Calculated properties

Compound, Space group, Theory, Net moment [μB per atom]
barium niobium tungsten selenide (BaNb2WSe6), No. 174, r2SCAN, 0.00
rubidium silver fluoride (RbAgF2), No. 59, r2SCAN, 0.00
calcium cadmium nitride (CaCdN), No. 129, PBE, 0.00
cesium sulfide (Cs2S), No. 225, r2SCAN, 0.00
Ba3NbAs3O, Pnma, r²SCAN+rVV10, 0.00
YZrP, Pnma, r2SCAN, 0.00
BiSbCl4, I4, r²SCAN+rVV10, 0.00
V2CN, No. 194, r2SCAN, 0.00